Calculated properties

crystal	system	theory	remark	fragmentation energy at 0 K [eV]
gas-phase dissociation V(O)Me2⁺ → VMe2 + O⁺	-	ωB97M-V//ωB97X-D3(BJ)	not checked against measurements; unsure, as CCSD(T) disagrees	11.85
cleavage of free Ir(CO)(NO)⁺ into Ir(CO) and NO with the charge remaining on Ir(CO)	-	ωB97M-V//ωB97X-D3(BJ)	not checked against measurements; unsure, as CCSD(T) disagrees; the double hybrid and the other functionals disagree	2.07
CoCl₂(OH₂)⁻(g, loosely bound complex) → CoCl(OH₂)(g) + Cl⁻(g)	-	ωB97M-V//ωB97X-D3(BJ)	not checked against measurements	2.35
the gas-phase dissociation SiMe2I2⁺ (rearranged) → SiMeI2⁺ + CH3	-	ωB97M-V//ωB97X-D3(BJ)	not checked against measurements	1.94
the gas-phase dissociation RuCpEt(CO)2⁺ → RuCpEt(CO)⁺ + CO	-	ωB97M-V//ωB97X-D3(BJ)	not checked against measurements	0.81
cleavage of free MoH(CO)⁺ into MoH and CO with the charge remaining on MoH	-	ωB97M-V//ωB97X-D3(BJ)	not checked against measurements	1.34
gas-phase dissociation AgCl(CO)⁻ → Ag(CO)⁻ (as loosely held pieces) + Cl	-	ωB97M-V//ωB97X-D3(BJ)	not checked against measurements	4.03
dissociation of TiCl₄(NH₃)⁻ into TiCl₃(NH₃)⁻ and Cl in the gas phase	-	ωB97M-V//ωB97X-D3(BJ)	not checked against measurements; far from the other functionals	4.31
gas-phase dissociation InH(NMe3)⁻ (in loosely held pieces) → In(NMe3) + H⁻	-	ωB97M-V//ωB97X-D3(BJ)	not checked against measurements; the ion is at best metastable; a dipole-bound anion wouldn't show in this basis	1.78
gas-phase dissociation SiH3(OPh)⁺ → SiH2(OPh) + H⁺	-	ωB97M-V//ωB97X-D3(BJ)	not checked against measurements	9.21
the gas-phase dissociation GaMe(NH2)⁻ → GaMe + NH2⁻	-	ωB97M-V//ωB97X-D3(BJ)	not checked against measurements	2.56
gas-phase dissociation AlH(nBu)⁺ → Al(nBu) + H⁺	-	ωB97M-V//ωB97X-D3(BJ)	not checked against measurements	9.57
cleavage of free ZrCl(NH₂)⁺ into ZrCl and NH₂ with the charge remaining on ZrCl	-	ωB97M-V//ωB97X-D3(BJ)	not checked against measurements	4.48
gas-phase dissociation ZrCpMe3⁺ → ZrMe3 + Cp⁺	-	ωB97M-V//ωB97X-D3(BJ)	not checked against measurements	4.61
the gas-phase dissociation InCl2(SMe)⁺ → InCl(SMe) + Cl⁺	-	ωB97M-V//ωB97X-D3(BJ)	not checked against measurements	7.60
the gas-phase dissociation GeH(CF3)⁻ → Ge(CF3)⁻ + H	-	ωB97M-V//ωB97X-D3(BJ)	not checked against measurements	2.90
gas-phase dissociation InH2Et⁻ → InH2⁻ + C2H5	-	ωB97M-V//ωB97X-D3(BJ)	not checked against measurements	1.57
the gas-phase dissociation c-C3F6O⁺ (rearranged) → C3F5O (SMILES FC(F)(F)[C]1OC1(F)F) + F⁺	parent molecule: hexafluoropropylene oxide	ωB97M-V//ωB97X-D3(BJ)	not checked against measurements	11.84
gas-phase reaction TiF₂(OH)⁻ → TiF₂ + OH⁻	-	ωB97M-V//ωB97X-D3(BJ)	not checked against measurements	4.12
gas-phase dissociation InEt⁻ → In + C2H5⁻	-	ωB97M-V//ωB97X-D3(BJ)	not checked against measurements; more diffuse functions might bind the anion more	2.34
gas-phase dissociation MoCpF⁻ → MoCp + F⁻	-	ωB97M-V//ωB97X-D3(BJ)	not checked against measurements	3.70
unimolecular decomposition RuHF⁻ → H⁻ + RuF in vacuum	-	ωB97M-V//ωB97X-D3(BJ)	not checked against measurements; unsure, as CCSD(T) disagrees	3.75
gas-phase dissociation SnMe(vinyl)⁺ → SnMe⁺ + C2H3	-	ωB97M-V//ωB97X-D3(BJ)	not checked against measurements	1.81
gas-phase reaction Pd(OAc)₂⁻ → Pd(OAc) + OAc⁻	-	ωB97M-V//ωB97X-D3(BJ)	not checked against measurements	2.32